Calculated properties

Crystal	Symmetry	System	Functional	Remark	Result
In2Te5	I4/m	-3% biaxial strain in the (001) plane	HSE06 hybrid DFT	-	calculated direct gap E_g,dir 1.530 eV; strain energy 6.671 meV per atom; mean in-plane stress (negative in compression) -1.134 GPa
MnPt2	Immm	-	DFT (PBEsol)	not the ground state	bulk modulus K 211 GPa
hexagonal Ga3N2As	P6_3mc, #186	-	r2SCAN meta-GGA	without LO-TO splitting	ω_max(Γ) 637 cm⁻¹
monoclinic TlSbF4	C2, #5	-	DFT (PBEsol)	doubtful: it relaxed to a cell whose proportions differ from the given one's by over 8%	calculated direct gap E_g,dir 4.044 eV
monoclinic Zn3Sn2Te5	C2/m, #12	-	r2SCAN+SOC	-	density of electronic states g(E) within roughly 0.2 eV on either side of the Fermi level 0.237 states/eV per atom
monoclinic Mg4CdZnSe6	P2/m, #10	-	DFT (PBEsol)	-	transverse elastic wave velocity in the polycrystal 2.769 km s⁻¹; θ_D from elastic constants 335.7 K
Mg3ZnO4	P3m1	+0.75% biaxial strain in the (0001) plane	rigid-ion Morse (force field)	-	mean atomic volume 12.1 Å^3/atom
monoclinic MgHg2ZnSeTe3	Cm, #8	-	DFT (PBEsol)	doubtful: the gap is so narrow that the bands may be crossed or inverted	calculated band gap 0.03 eV
monoclinic YScGe2O7	C2, #5	-	HSE06 hybrid DFT	-	ρ 4.502 g/cc; average nearest-neighbour interatomic distance 1.820 Å; a-axis lattice constant 6.794 Å; cell length b 8.860 Å; unit-cell parameter c 4.896 Å; β (conventional cell) 101.8 deg
tetragonal VPt3Zn2	P4/mmm, #123	-	DFT (PBEsol)	-	bulk modulus K 218 GPa
NbRu3Si4	R3	-	optB88-vdW	doubtful: it includes the strain energy of another functional's geometry	E_form -0.42 eV atom⁻¹
monoclinic Mg2Hg4Se5S	Cm, #8	-	DSH	-	calculated band gap 1.33 eV